Computed values

* bare molybdenum(110), reaction Mo(MeCp)(CO)2(NO) → Mo(MeCp)(CO)2* + NO* (Mo(MeCp)(CO)2(NO) = dicarbonyl(methylcyclopentadienyl)(nitrosyl)molybdenum), 1.12 nm² of surface per supercell: r2SCAN+rVV10 d_TS(Mo–N) of the bond cleaved in the reaction 2.87 angstrom, lower bound on the magnitude of the imaginary vibrational frequency at the transition state 78 cm^-1
* bare (001) face of TiSi2 in the C54 structure (Strukturbericht notation), reaction Mo(NtBu)2(NMe2)2 → Mo(NtBu)(NMe2)2* + NtBu* (Mo(NtBu)2(NMe2)2 = bis(tert-butylimido)bis(dimethylamido)molybdenum), 1.57 nm² of surface per supercell: r2SCAN+rVV10 (remark: other bonds change too; the slab has a lower form) d_TS(Mo–N) of the bond cleaved in the reaction 2.92 angstrom, lower bound on the magnitude of the imaginary vibrational frequency at the transition state 49 cm^-1
* a-Si3N4 with an areal density of 4.3 per nm² for NH2 and 4.3 per nm² for NH, reaction MoOF4 → MoOF3* + F* (opening one of the surface's Si-N bonds), 1.16 nm² of surface per supercell: r2SCAN+rVV10 (remark: one patch of a glass that a learned potential made; the slab has a lower form) Mo–N separation at the saddle point for the bond that forms 2.08 angstrom, F–Si separation at the saddle point for the bond that forms 2.26 angstrom, d_TS(Mo–F) of the bond cleaved in the reaction 2.05 angstrom, d_TS(N–Si) of the bond cleaved in the reaction 1.86 angstrom, lower bound on the magnitude of the imaginary vibrational frequency at the transition state 137 cm^-1